Computed values

Crystal  Space group  System  Functional  Remark  Result
the reaction Al(N(CH3)2)3* → Al(N(CH3)2)2* + N(CH3)2* on Al/Ni-terminated NiAl(110) precovered with 3.7 PF3 per nm²  -  1.64 nm² cell  harmonic transition-state theory on r2SCAN+rVV10//rev-vdW-DF2  the same calculation in rev-vdW-DF2 missed its lab check on clean surfaces' barriers; the layer rearranges into a higher form than its reference, and a lower one may exist; may be too fast, as any rise to the separated fragments isn't counted  decadic logarithm of the forward rate coefficient in s⁻¹ at 200 °C 3.6; decadic logarithm of the forward rate coefficient in s⁻¹ at 300 °C 5.2; decadic logarithm of the forward rate coefficient in s⁻¹ at 400 °C 6.4
In-Zn-O in the amorphous phase (In:Zn at. ratio 1:5)  -  Zn atom (neighbours O at 1.93, 1.94, 1.97 and 2.09 Å; nearest metal Zn at 2.97 Å; 2.36 Å from the defect) at interstitial H (charge +1; as a hydroxyl; nearest metals Zn at 2.4 Å, Zn at 2.6 Å, Zn at 2.6 Å, Zn at 2.8 Å and Zn at 2.9 Å)  HSE06 on r2SCAN geometries  such values missed their lab check; a learned potential made the glass; includes a lasting rearrangement of the glass  ⁶⁷Zn quadrupole coupling C_Q (eQV_zz/h) 20.4 MHz; asymmetry parameter of the nuclear quadrupole interaction 0.22
the reaction Al(C2H5)2(Cp)* → Al(C2H5)2* + (Cp)* on Al/Cu-terminated η2-CuAl(001) (axes b < c < a)  -  -  optB88-vdW//rev-vdW-DF2  this method puts whole depositions too far uphill; an adsorbate's ring lies on the surface, and has nearly left its metal  reaction energy with each species adsorbed separately -0.30 eV
a shorted capacitor of tetragonal (P4mm) PbZr0.5Ti0.5O3 (001) between Co-ended CoAl(001) electrodes  -  17 cation planes thick, ending in (Zr,Ti)O2, ordered alloy, CsCl-type CoAl strained to fit the film, abrupt single-domain model, at the interface that the polarization points away from  r2SCAN+rVV10  not checked against measurements  out-of-plane separation Δz between the film's outermost cations and the electrode's terminating plane 2.18 Å; buckling of the first electrode layer 0.00 Å; σ_Bader (electrode half next to the interface) 2.18 e/nm²; average atoms-in-molecules (AIM) charge q(O) of the film's outermost oxygen -1.21 e; maximum vertical offset Δz of the film's O from its outermost cations (positive toward the electrode) 0.32 Å
4H-SiC  P63mc  C on Si's site next to Si on C's site, 4H polytype, charge +1, spin 1/2, on the hexagonal site of C and the quasi-cubic site of Si, about Cs symmetry, nucleus: C with 4 Si at 1.85 to 1.90 Å, 3.2 Å from the atom with the most spin, mean of 2 alike  HSE06  -  ¹³C hyperfine A-tensor eigenvalue closest to zero 1.37 MHz; A(¹³C) principal value (second largest in magnitude) 1.78 MHz; ¹³C hyperfine tensor eigenvalue with the largest absolute value 10.6 MHz; core-polarization contribution to the ¹³C isotropic hyperfine coupling constant -3.09 MHz
β-Si3N4(0001) with 6.0 F and 6.0 NH per nm²  -  etch step (*N)2SiF2 + H2O(g) → (*N)SiF2(OH) + *NH (H2O breaking the Si-N back bond; once the site has reacted with 1 HF; the site also has a dative bond to *NH2), 1.50 nm² cell  r2SCAN+rVV10  this method missed its lab check on barriers; a higher saddle may lie on the way; a lower path may exist; other bonds change too  reverse barrier 1.90 eV
tetragonal PbTiO3  P4mm  Be on Pb's site, with the pure elements as reservoirs  r2SCAN with HSE06 band edges  not checked against measurements  energy of defect formation with the Fermi level at the gap centre -1.48 eV; favored charge state for the Fermi level at the gap center 0.00 e
otherwise H-covered Si(110)  -  reaction Si(SiH3)4(g) → Si(SiH3)3* + SiH3* (dissociative adsorption) at two bonded surface atoms (bare Si and bare Si), 1.25 nm² cell  HSE06-D3(BJ)//r2SCAN+rVV10  not checked against measurements  E_ads before reaction (negative = bound) -0.95 eV; energy change on forming the product from the separated reactants -2.68 eV